With PBEsol, we obtain for CrMnTaS₆ (space group Cm, No. 8) (remark: doubtful: it includes the strain energy of another functional's geometry) a mixing enthalpy with respect to C2/m TaMn₂S₆ and C2/m TaCr₂S₆ of -10.49 meV/atom.